{"formula": "Pt2CuS4", "sg": "P2/m, monoclinic", "case": "cadmium atom occupying a copper lattice site, 1 in every 4 substituted", "xc": "DFT-HSE06", "substitution energy E_sub [eV]": 0.27}
{"formula": "Sc5Ge3", "sg": "Fmmm, orthorhombic", "case": "zirconium atom occupying a scandium lattice site (14-fold site), 1 in every 20 substituted", "xc": "PET-OMat-S (machine-learned potential)", "substitution energy E_sub [eV]": 0.26}
{"formula": "Ti3Mn8Al", "sg": "P3m1, trigonal", "case": "hafnium atom occupying a titanium lattice site (next to 3 Al, 12 Mn and 1 Ti), 1 in every 9 substituted", "xc": "r²SCAN+SOC", "remark": "doubtful: it includes the strain energy of another functional's geometry", "substitution energy E_sub [eV]": 0.18}
{"formula": "CdAl4As4S", "sg": "R3m, rhombohedral", "case": "germanium atom occupying an aluminum lattice site (site 3 of 4), 1 in every 16 substituted", "xc": "DFT (LDA)", "remark": "doubtful: it includes the strain energy of another functional's geometry", "substitution energy E_sub [eV]": 1.74}